{"formula": "tantalum(III) chloride", "sg": "P-62m", "xc": "r2SCAN+rVV10", "formation enthalpy [eV per atom]": -1.4, "experiment": "TaCl3 (phase not stated): formation enthalpy = -130.5 kcal/mol (298 K)"}
{"formula": "Ra6ThO8", "sg": "Fm-3m", "xc": "DFT (r2SCAN)", "formation enthalpy [eV per atom]": -2.8}
{"formula": "BaYAlTiO6", "sg": "Pc", "xc": "DFT (r2SCAN)", "formation enthalpy [eV per atom]": -3.4}
{"formula": "PaSn4", "sg": "I4/m", "xc": "DFT (PBEsol)", "formation enthalpy [eV per atom]": -0.2}